Computed values

zinc-blende BSb | r2SCAN meta-GGA | volume: 18.1 Å³ per atom
monoclinic NbDyO4 (P2/c) | HSE06 hybrid DFT | largest spin moment on one atom: 4.941 μB
orthorhombic GeSi7 (Cmm2), (010) surface plane, 19.0 Å film, hydrogen-capped | PET-OMat-S (machine-learned potential) | surface energy relative to the bulk and H2 molecules: 0.351 J/m²
trigonal GaInBAs3 (P3m1), neutral indium vacancy, 24-atom cell, from the pure elements | DFT (PBEsol) | formation energy: 1.30 eV
tetragonal PdCoFe2 (P4/mmm), (110) surface plane, 3.8 Å film | DFT (PBE) | work function: 4.62 eV
rhombohedral BiSbSe2Te (R3m), neutral antimony antisite on the tellurium site, 35-atom cell, from the pure elements | r²SCAN+D3(BJ) | formation energy: 1.17 eV
orthorhombic ZrHf2Y (Pmm2) | TPSS | density of states within about 0.4 eV of the Fermi level: 0.968 states/eV per atom
monoclinic Zn3Mg4O7 (C2/m), nitrogen on the oxygen site (site 4 of 4), 1 in 21 | HSE03 | calculated widest gap near the Fermi level: 2.383 eV | calculated gap between filled and empty levels: 1.090 eV | net spin moment of the cell: 1 μB | largest spin moment on one atom: 0.461 μB
monoclinic Sn2GeSSe5 (Cm), 2D sheet, 1 layer | DFT-LDA (remark: doubtful: it includes the strain energy of another functional's geometry) | formation energy: -0.24 eV per atom
S-Al2CuMg, (001) surface plane, 3.5 Å film | PET-OMat-S (machine-learned potential) | surface energy: 1.44 J/m²
orthorhombic Zr4HfN5 (Immm) | DFT (PBEsol) | formation energy: -1.97 eV per atom
trigonal AlGa3In2N6 (P3m1), oxygen on the nitrogen site (site 6 of 6), 1 in 24 | r2SCAN meta-GGA (remark: doubtful) | substitution energy: -1.42 eV
orthorhombic BiLiSeTe (Pmn21), (100) surface plane, 8.9 Å film | rev-vdW-DF2 | electron affinity: 4.33 eV
FeCo, film with its surfaces parallel to the (010) planes, about 10 Å thick ({110} on the underlying cubic axes), with Cu for the outermost Fe | DFT (PBEsol) | work function: 4.90 eV
tetragonal InYN2 (I41/amd), (001) surface plane, 11.6 Å film | WC | ionization energy: 3.64 eV
orthorhombic Al2YN3 (Cmc21), (110) surface plane, 15.0 Å film | HSE06@PBE | calculated smallest direct gap: 3.175 eV
alpha-cristobalite SiO2, (001) surface plane, 5.3 Å film | HSE06 hybrid DFT | electron affinity: 3.82 eV; vs expt.: SiO2 (amorphous): electron affinity = 0.9 eV (300 K, approximate)
orthorhombic Li2SiO3 (Cmc21), (110) surface plane, 13.7 Å film | PBE+D3(BJ) (remark: doubtful: it includes the strain energy of another functional's geometry) | surface energy: 1.82 J/m²
rhombohedral CrAgTe2 (R3m), (11-20) surface plane, 8.2 Å film | r2SCAN meta-GGA (remark: doubtful: it includes the strain energy of another functional's geometry) | surface energy: 0.41 J/m²
rhombohedral Sn2CuAuNi4 (R-3m) | r²SCAN+rVV10 | formation energy: -0.09 eV per atom
tetragonal Pb4PdFe (I422) | PET-OMat-S (machine-learned potential) | shear modulus (Hill average): 22.91 GPa | Young's modulus (Hill average): 58.23 GPa | elastic constant C11: 73.51 GPa | elastic constant C12: 16.31 GPa | elastic constant C13: 30.43 GPa | elastic constant C33: 84.72 GPa
monoclinic Sb2S3 (C2/m), 2D sheet, 1 layer | SCAN | electron affinity: 4.78 eV
t-SnBaF4, bismuth on the tin site, 1 in 4 | DFT-LDA (remark: doubtful) | net spin moment of the cell: 0.333 μB | largest spin moment on one atom: 0.093 μB
WC-type NbN (P-6m2), (11-20) surface plane, 7.4 Å film | DFT-LDA | work function: 4.34 eV; vs expt.: NbN (phase not stated): work function = 3.92 eV